a-SiO2 (normal density, bond-switching model), reaction Si-O + H2O → Si-OH + H-O of one molecule with one Si-O bond, at one 1.62 Å bond picked for a low transition state, with the attacked Si bonded to 4 O, and the leaving O to 2 Si at an angle of 122° to the bond / r2SCAN+rVV10 (remark: the glass is a bond-switching model) / zero-point energy correction to the pre-reaction complex energy (relative to the free gas and the empty glass) 0.12 eV
borophosphosilicate glass with three B and two P to 14 Si (modelled as Si28B6P4O75), reaction Si-O + HF → Si-F + H-O of one molecule with one Si-O bond, at one 1.61 Å bond picked for a low product, with the attacked Si bonded to 4 O, and the leaving O to 1 B and 1 Si at an angle of 130° to the bond / r2SCAN+rVV10 (remark: the glass is a bond-switching model) / zero-point energy correction to the pre-reaction complex energy (relative to the free gas and the empty glass) 0.08 eV / ZPE correction to the barrier measured from the separated reactants (free gas and empty glass) -0.01 eV / ZPE(products) − ZPE(free reactant molecule) − ZPE(empty glass) 0.11 eV
a-SiCN:H with 39 at.% H (modeled as Si36N22C28H54), reaction Si-C + H2O → Si-OH + H-C of one molecule with one Si-C bond, at one 1.85 Å bond picked as typical, with the attacked Si bonded to 1 H, 1 N and 2 C, and the leaving C to 1 H and 3 Si at angles of 106°, 110° and 116° to the bond / r2SCAN+rVV10 (remark: the glass is a bond-switching model) / zero-point energy correction to the pre-reaction complex energy (relative to the free gas and the empty glass) 0.09 eV / ZPE correction to the barrier measured from the separated reactants (free gas and empty glass) -0.05 eV / ZPE(products) − ZPE(free reactant molecule) − ZPE(empty glass) 0.13 eV
vitreous Si2N2O, reaction Si-N + NH3 → Si-NH2 + H-N of one molecule with one Si-N bond, at one 1.75 Å bond picked as typical, with the attacked Si bonded to 4 N, and the leaving N to 3 Si at angles of 90° and 151° to the bond / r2SCAN+rVV10 (remark: a learned potential made the glass; other bonds change too) / zero-point energy correction to the pre-reaction complex energy (relative to the free gas and the empty glass) 0.19 eV
borosilicate glass with an atomic ratio B:Si = 4:15 (modeled as Si30B8O72), reaction B-O + NH3 → B-NH2 + H-O of one molecule with one B-O bond, at one 1.36 Å bond picked for a low transition state, with the attacked B bonded to 3 O, and the leaving O to 1 B and 1 Si at an angle of 141° to the bond / r2SCAN+rVV10 (remark: the glass is a bond-switching model) / zero-point energy correction to the pre-reaction complex energy (relative to the free gas and the empty glass) 0.15 eV / ZPE correction to the barrier measured from the separated reactants (free gas and empty glass) 0.03 eV / ZPE(products) − ZPE(free reactant molecule) − ZPE(empty glass) 0.10 eV
amorphous SiBCN with 8% H (modelled as Si28B24N54C8H10), reaction Si-N + H2 → Si-H + H-N of one molecule with one Si-N bond, at one 1.74 Å bond picked as typical, with the attacked Si bonded to 4 N, and the leaving N to 1 B and 2 Si at angles of 116° and 121° to the bond / r2SCAN+rVV10 (remark: the glass is a bond-switching model; other bonds change too; this glass's gap and easiest reactions may be those of defects) / zero-point energy correction to the pre-reaction complex energy (relative to the free gas and the empty glass) 0.14 eV
amorphous SiC:H dielectric whose H atomic fraction is 42% (represented by Si40C44H60), reaction Si-CH3 + NH3 → Si-NH2 + CH4 of one molecule with one Si-CH3 bond, at one 1.89 Å bond picked as typical, with the attacked Si bonded to 4 C, and the leaving C to 3 H and 1 Si at angles of 111°, 111° and 112° to the bond / r2SCAN+rVV10 (remark: the glass is a bond-switching model) / zero-point energy correction to the pre-reaction complex energy (relative to the free gas and the empty glass) 0.13 eV / ZPE correction to the barrier measured from the separated reactants (free gas and empty glass) 0.02 eV / zero-point vibrational energy correction to ΔE_rxn (from the separated molecule and glass, by-product taken out to the gas phase) 0.00 eV
amorphous silicon oxycarbide with 9% C and no H (modelled as Si42C10O64), reaction Si-O + H2 → Si-H + H-O of one molecule with one Si-O bond, at one 1.61 Å bond picked as typical, with the attacked Si bonded to 4 O, and the leaving O to 2 Si at an angle of 129° to the bond / r2SCAN+rVV10 (remark: the glass is a bond-switching model) / zero-point energy correction to the pre-reaction complex energy (relative to the free gas and the empty glass) 0.15 eV
amorphous silicon nitride with excess silicon and 13 at.% incorporated H (SiN:H, simulated as Si52N56H16), reaction Si-Si + HF → Si-F + H-Si of one molecule with one Si-Si bond, at one 2.34 Å bond picked as typical, with the attacked Si bonded to 3 N and 1 Si, and the leaving Si to 3 N and 1 Si at angles of 94°, 101° and 129° to the bond / r2SCAN+rVV10 (remark: the glass is a bond-switching model) / zero-point energy correction to the pre-reaction complex energy (relative to the free gas and the empty glass) 0.04 eV
carbon-doped oxide (SiCOH) with two CH3 for every three Si (amorphous Si27C18O45H54 model), reaction Si-O + CH3OH → Si-OCH3 + H-O of one molecule with one Si-O bond, at one 1.63 Å bond picked for a low transition state and for a low product, with the attacked Si bonded to 4 O, and the leaving O to 2 Si at an angle of 126° to the bond / r2SCAN+rVV10 (remark: the glass is a bond-switching model) / zero-point energy correction to the pre-reaction complex energy (relative to the free gas and the empty glass) 0.05 eV / ZPE correction to the barrier measured from the separated reactants (free gas and empty glass) -0.04 eV / ZPE(products) − ZPE(free reactant molecule) − ZPE(empty glass) 0.05 eV
amorphous organosilica (SiCOH) with a quarter of its siloxane linkages replaced by Si-CH2-Si (represented by Si32C16O48H32), reaction Si-C + NH3 → Si-NH2 + H-C of one molecule with one Si-C bond, at one 1.85 Å bond picked as typical, with the attacked Si bonded to 2 O and 2 C, and the leaving C to 2 H and 2 Si at angles of 110°, 110° and 111° to the bond / r2SCAN+rVV10 (remark: the glass is a bond-switching model) / zero-point energy correction to the pre-reaction complex energy (relative to the free gas and the empty glass) 0.04 eV / ZPE correction to the barrier measured from the separated reactants (free gas and empty glass) -0.03 eV / ZPE(products) − ZPE(free reactant molecule) − ZPE(empty glass) 0.08 eV
amorphous Na2Si2O5, reaction Si-O + H2O → Si-OH + H-O of one molecule with one Si-O bond, at one 1.63 Å bond picked as typical, with the attacked Si bonded to 4 O, and the leaving O to 2 Si and 1 Na at angles of 117° and 122° to the bond / r2SCAN+rVV10 (remark: a learned potential made the glass; other bonds change too) / zero-point energy correction to the pre-reaction complex energy (relative to the free gas and the empty glass) 0.12 eV / ZPE(products) − ZPE(free reactant molecule) − ZPE(empty glass) 0.06 eV
P-doped silica glass (PSG, atomic P/Si = 1/8, Si32P4O74 supercell), reaction Si-O + HF → Si-F + H-O of one molecule with one Si-O bond, at one 1.62 Å bond picked for a low transition state, with the attacked Si bonded to 4 O, and the leaving O to 2 Si at an angle of 132° to the bond / r2SCAN+rVV10 (remark: the glass is a bond-switching model) / zero-point energy correction to the pre-reaction complex energy (relative to the free gas and the empty glass) 0.07 eV / ZPE correction to the barrier measured from the separated reactants (free gas and empty glass) -0.01 eV / ZPE(products) − ZPE(free reactant molecule) − ZPE(empty glass) 0.11 eV
amorphous TiO2, reaction Ti-O + H2 → Ti-H + H-O of one molecule with one Ti-O bond, at one 1.83 Å bond picked for a low transition state, with the attacked Ti bonded to 6 O, and the leaving O to 2 Ti at an angle of 146° to the bond / r2SCAN+rVV10 (remark: a learned potential made the glass) / zero-point energy correction to the pre-reaction complex energy (relative to the free gas and the empty glass) 0.15 eV
vitreous GeS2, reaction Ge-S + HF → Ge-F + H-S of one molecule with one Ge-S bond, at one 2.27 Å bond picked as typical, with the attacked Ge bonded to 4 S, and the leaving S to 2 Ge at an angle of 82° to the bond / r2SCAN+rVV10 (remark: a learned potential made the glass) / zero-point energy correction to the pre-reaction complex energy (relative to the free gas and the empty glass) 0.05 eV / ZPE correction to the barrier measured from the separated reactants (free gas and empty glass) 0.02 eV / ZPE(products) − ZPE(free reactant molecule) − ZPE(empty glass) 0.02 eV
H12Si108 model of a-Si:H with 10% H, reaction Si-Si + HF → Si-F + H-Si of one molecule with one Si-Si bond, at one 2.36 Å bond picked as typical, with the attacked Si bonded to 4 Si, and the leaving Si to 4 Si at angles of 88°, 102° and 111° to the bond / r2SCAN+rVV10 (remark: a learned potential made the glass; some cells of the glass have a lower form) / zero-point energy correction to the pre-reaction complex energy (relative to the free gas and the empty glass) 0.02 eV
amorphous SiO2 (OH/Si = 1/6, modeled as Si36O75H6), reaction Si-O + HF → Si-F + H-O of one molecule with one Si-O bond, at one 1.61 Å bond picked for a low transition state, with the attacked Si bonded to 4 O, and the leaving O to 2 Si at an angle of 130° to the bond / r2SCAN+rVV10 (remark: the glass is a bond-switching model) / zero-point energy correction to the pre-reaction complex energy (relative to the free gas and the empty glass) 0.07 eV
non-crystalline SiOCN with 11 atom % H (represented by Si40O40N18C10H14), reaction Si-O + H2O → Si-OH + H-O of one molecule with one Si-O bond, at one 1.66 Å bond picked as typical, with the attacked Si bonded to 2 O, 1 N and 1 C, and the leaving O to 2 Si at an angle of 120° to the bond / r2SCAN+rVV10 (remark: the glass is a bond-switching model) / zero-point energy correction to the pre-reaction complex energy (relative to the free gas and the empty glass) 0.08 eV
non-crystalline SiOₓ of composition x = 1.5 (Si44O66 cell), reaction Si-Si + HF → Si-F + H-Si of one molecule with one Si-Si bond, at one 2.33 Å bond picked for a low transition state, with the attacked Si bonded to 2 O and 2 Si, and the leaving Si to 2 O and 2 Si at angles of 101°, 111° and 122° to the bond / r2SCAN+rVV10 (remark: the glass is a bond-switching model) / zero-point energy correction to the pre-reaction complex energy (relative to the free gas and the empty glass) 0.07 eV / ZPE(products) − ZPE(free reactant molecule) − ZPE(empty glass) 0.06 eV
Si30C10O55H30 supercell representing OSG (SiCOH) with 1 terminal methyl per 3 Si, reaction Si-CH3 + NH3 → Si-NH2 + CH4 of one molecule with one Si-CH3 bond, at one 1.83 Å bond picked for a low transition state, with the attacked Si bonded to 3 O and 1 C, and the leaving C to 3 H and 1 Si at angles of 110°, 111° and 112° to the bond / r2SCAN+rVV10 (remark: the glass is a bond-switching model) / zero-point energy correction to the pre-reaction complex energy (relative to the free gas and the empty glass) 0.16 eV / ZPE correction to the barrier measured from the separated reactants (free gas and empty glass) -0.04 eV / zero-point vibrational energy correction to ΔE_rxn (from the separated molecule and glass, by-product taken out to the gas phase) -0.01 eV
fluorosilicate glass (SiOF) with 7 atomic percent fluorine (model composition Si36F8O68), reaction Si-O + HF → Si-F + H-O of one molecule with one Si-O bond, at one 1.63 Å bond picked as typical, with the attacked Si bonded to 4 O, and the leaving O to 2 Si at an angle of 130° to the bond / r2SCAN+rVV10 (remark: the glass is a bond-switching model) / zero-point energy correction to the pre-reaction complex energy (relative to the free gas and the empty glass) 0.09 eV / ZPE correction to the barrier measured from the separated reactants (free gas and empty glass) 0.01 eV / ZPE(products) − ZPE(free reactant molecule) − ZPE(empty glass) 0.12 eV